Simulation summary

r2SCAN+U predicts that Sr$_{2}$CuO$_{2}$(CO$_{3}$) (space group I4/m) has a largest on-site spin moment (sphere-integrated) of 0.58 μB, an average spin splitting in the highest 1 eV of occupied states of 0.014 eV, a mean spin splitting ⟨ΔE$_{s}$⟩ of the empty bands (lowest 1 eV) of 0.024 eV and a relative energy of the lowest-lying non-altermagnetic spin structure (lowest altermagnet taken as zero) of -0.1 meV per magnetic atom.

r2SCAN+U+rVV10 predicts that KCoMnCl$_{5}$ (space group C2/c) has a largest on-site spin moment (sphere-integrated) of 4.43 μB and a relative energy of the lowest-lying non-altermagnetic spin structure (lowest altermagnet taken as zero) of -6.4 meV per magnetic atom.

r2SCAN+U predicts that LiCuRhF$_{6}$ (space group C2/c) has a largest on-site spin moment (sphere-integrated) of 0.80 μB, an average spin splitting in the highest 1 eV of occupied states of 0.013 eV, a mean spin splitting ⟨ΔE$_{s}$⟩ of the empty bands (lowest 1 eV) of 0.041 eV and a relative energy of the lowest-lying non-altermagnetic spin structure (lowest altermagnet taken as zero) of 0.5 meV per magnetic atom.

DFT-r2SCAN predicts that Fe$_{4}$Al$_{3}$B$_{2}$ (space group P4/mmm) has a largest on-site spin moment (sphere-integrated) of 1.51 μB and a relative energy of the lowest-lying non-altermagnetic spin structure (lowest altermagnet taken as zero) of -107 meV per magnetic atom.

DFT-r2SCAN predicts that Y3Co7Al2 (space group R-3m) has a largest on-site spin moment (sphere-integrated) of 1.84 μB.

r2SCAN+U+rVV10 gives Fr$_{2}$MnBr$_{4}$ (space group P2$_{1}$/m) a largest on-site spin moment (sphere-integrated) of 4.39 μB.

DFT-r2SCAN gives MgHf$_{2}$CoIr$_{2}$Al$_{2}$ (space group P$\bar{4}$m2) a largest on-site spin moment (sphere-integrated) of 1.58 μB.

r2SCAN+U gives Li6CoCl8 (space group Fm-3m) a largest on-site spin moment (sphere-integrated) of 2.68 μB.

DFT-r2SCAN gives U$_{2}$Co$_{6}$Al$_{19}$ (space group C2/m) a largest on-site spin moment (sphere-integrated) of 2.38 μB.

r2SCAN+U predicts that Fe$_{2}$Si$_{2}$O$_{7}$ (space group P2$_{1}$/c) has a largest on-site spin moment (sphere-integrated) of 3.81 μB and a relative energy of the lowest-lying non-altermagnetic spin structure (lowest altermagnet taken as zero) of -1.1 meV per magnetic atom.

DFT-r2SCAN predicts that iron thiogallate (FeGa$_{2}$S$_{4}$) (space group I$\bar{4}$2m) has a largest on-site spin moment (sphere-integrated) of 3.26 μB.

DFT-r2SCAN gives AgTcF$_{5}$ (space group C2/c) a largest on-site spin moment (sphere-integrated) of 1.66 μB, an average spin splitting in the highest 1 eV of occupied states of 0.025 eV, a mean spin splitting ⟨ΔE$_{s}$⟩ of the empty bands (lowest 1 eV) of 0.008 eV and a relative energy of the lowest-lying non-altermagnetic spin structure (lowest altermagnet taken as zero) of 0.0 meV per magnetic atom.

r2SCAN+U+rVV10 gives TlMo2O2Cl7 (space group Pmmn) a largest on-site spin moment (sphere-integrated) of 0.40 μB and a relative energy of the lowest-lying non-altermagnetic spin structure (lowest altermagnet taken as zero) of -5.1 meV per magnetic atom.

DFT-r2SCAN gives Mo3Cr4 (space group I4/mmm) a largest on-site spin moment (sphere-integrated) of 2.11 μB.

DFT-r2SCAN gives CrRu$_{5}$Si$_{4}$ (space group P4/mmm) a largest on-site spin moment (sphere-integrated) of 2.74 μB.

DFT-r2SCAN predicts that MgFe$_{2}$P$_{2}$ (space group I4/mmm) has a largest on-site spin moment (sphere-integrated) of 1.04 μB.